Simulation summary

We ran rev-vdW-DF2 on r2SCAN+rVV10 geometries on one Re atom on suspended single-layer 1H-MoS2 with one O substituting for S on the upper side (remark: the same calculation in r2SCAN+rVV10 missed its lab check) and found that its energy at the most stable site relative to an adatom on the pristine sheet is -1.72 eV and its ETS for penetration vs. adatom on the pristine sheet is 1.36 eV.
We ran RPBE on r2SCAN+rVV10 geometries on one Re atom on free-standing graphene with a trivacancy (remark: the same calculation in r2SCAN+rVV10 missed its lab check) and found that its energy at the most stable site relative to an adatom on the pristine sheet is -8.62 eV and its ETS for penetration vs. adatom on the pristine sheet is -8.23 eV.